Simulation summary

[HSE06//r2SCAN+rVV10] hydroxylated wurtzite ZnO(0001), with 5.6 bridging OH per nm², after adsorbing 7.4 HF per nm², removal of one surface atom as ZnF2(g), 1.08 nm² cell (remark: not checked against measurements; a rebuilt layer, which a real surface needn't reach; an upper bound; the polar slab has an unscreened field): ΔE_rem (minimum over sites found, any ligands supplied by the surface) = 3.22 eV
[r2SCAN+rVV10] initially clean Al(111) after adsorption of 4.8 Br atoms per nm², removal of one surface atom as AlBr(g), 0.83 nm² cell (remark: not checked against measurements; a rebuilt layer, which a real surface needn't reach; an upper bound): ΔE_rem (minimum over sites found, any ligands supplied by the surface) = 2.27 eV
[rev-vdW-DF2//r2SCAN+rVV10] Si(111) with top-site H termination (one H per top Si atom) and 7.8 I per nm² substituted for H, removal of one surface atom as SiI4(g), 1.15 nm² cell (remark: not checked against measurements; an upper bound): ΔE_rem (minimum over sites found, any ligands supplied by the surface) = 5.22 eV
[HSE06//r2SCAN+rVV10] originally adsorbate-free Ge(100) with buckled dimer rows in p(2×2) order, with 18.8 O nm⁻² added by adsorption, removal of one surface atom as Ge(g), 1.28 nm² cell (remark: not checked against measurements; a rebuilt layer, which a real surface needn't reach; an upper bound): ΔE_rem (minimum over sites found, any ligands supplied by the surface) = 3.99 eV
[r2SCAN+rVV10] Cl-adsorbed monolayer MoS₂ at a coverage of 2.9 Cl nm⁻², removal of one surface atom as SCl2(g), 1.40 nm² cell (remark: not checked against measurements; a rebuilt layer, which a real surface needn't reach; an upper bound; this coverage is unstable against its neighbours, or a lower structure was missed): ΔE_rem (minimum over sites found, any ligands supplied by the surface) = 3.65 eV
[rev-vdW-DF2//r2SCAN+rVV10] Cl-covered TiN(100) at a coverage of 2.8 Cl atoms/nm², starting from the clean surface, removal of one surface atom as TiCl(g), 0.71 nm² cell (remark: not checked against measurements; an upper bound): ΔE_rem (minimum over sites found, any ligands supplied by the surface) = 8.03 eV
[r2SCAN+rVV10] initially clean Pt(111) after adsorption of 7.5 I atoms per nm², removal of one surface atom as PtI4(g), 0.80 nm² cell (remark: not checked against measurements; a rebuilt layer, which a real surface needn't reach; an upper bound): ΔE_rem (minimum over sites found, any ligands supplied by the surface) = 5.72 eV
[RPBE//r2SCAN+rVV10] initially clean Mo(110) after adsorption of 21.5 H atoms per nm², removal of one surface atom as Mo(g), 0.84 nm² cell (remark: not checked against measurements; an upper bound): ΔE_rem (minimum over sites found, any ligands supplied by the surface) = 5.81 eV
[rev-vdW-DF2//r2SCAN+rVV10] initially clean Cu(110) after adsorption of 2.8 S atoms per nm², removal of one surface atom as Cu(g), 0.72 nm² cell (remark: not checked against measurements; an upper bound): ΔE_rem (minimum over sites found, any ligands supplied by the surface) = 3.92 eV
[r2SCAN+rVV10] initially clean α-Al₂O₃(0001) surface after adsorption of 7.3 HBr molecules per nm², removal of one surface atom as AlBr3(g), 1.37 nm² cell (remark: not checked against measurements; a rebuilt layer, which a real surface needn't reach; an upper bound): ΔE_rem (minimum over sites found, any ligands supplied by the surface) = 0.94 eV
[rev-vdW-DF2//r2SCAN+rVV10] initially clean Ni(110) after adsorption of 5.9 H atoms per nm², removal of one surface atom as Ni(g), 0.68 nm² cell (remark: not checked against measurements; an upper bound; its electronic state is in doubt): ΔE_rem (minimum over sites found, any ligands supplied by the surface) = 5.38 eV
[RPBE//r2SCAN+rVV10] originally adsorbate-free amorphous HfO₂ following an uptake of 7.5 HBr per nm², removal of one surface atom as HfBr4(g), 1.20 nm² cell (remark: not checked against measurements; a rebuilt layer, which a real surface needn't reach; an upper bound; one patch of a glass that a learned potential made): ΔE_rem (minimum over sites found, any ligands supplied by the surface) = 0.33 eV
[rev-vdW-DF2//r2SCAN+rVV10] initially clean Pd(110) after adsorption of 7.0 Cl atoms per nm², removal of one surface atom as PdCl2(g), 0.86 nm² cell (remark: not checked against measurements; an upper bound; its electronic state is in doubt; r2SCAN+rVV10's magnetism here may be an artefact): ΔE_rem (minimum over sites found, any ligands supplied by the surface) = 4.22 eV
[RPBE//r2SCAN+rVV10] 4H-SiC(0001), with one H on each top Si atom, after adsorbing 24.4 O per nm², removal of one surface atom as SiH(g), 0.98 nm² cell (remark: not checked against measurements; a rebuilt layer, which a real surface needn't reach; an upper bound; on the hexagonally stacked one of this polytype's two terraces): ΔE_rem (minimum over sites found, any ligands supplied by the surface) = 9.62 eV
[HSE06//r2SCAN+rVV10] initially unpassivated, dimerized diamond (100) in the symmetric (2×1) structure, after adsorbing 23.7 oxygen atoms per nm², removal of one surface atom as CO2(g), 1.01 nm² cell (remark: not checked against measurements; a rebuilt layer, which a real surface needn't reach; an upper bound; r2SCAN+rVV10's magnetism here may be an artefact): ΔE_rem (minimum over sites found, any ligands supplied by the surface) = 0.82 eV
[r2SCAN+rVV10] SiO₂(0001) (α-quartz, initially bare, Si-O-Si terminated) after O → 2 F substitution at 3.5 sites/nm², removal of one surface atom as SiF4(g), 1.44 nm² cell (remark: not checked against measurements; a rebuilt layer, which a real surface needn't reach; an upper bound): ΔE_rem (minimum over sites found, any ligands supplied by the surface) = 7.43 eV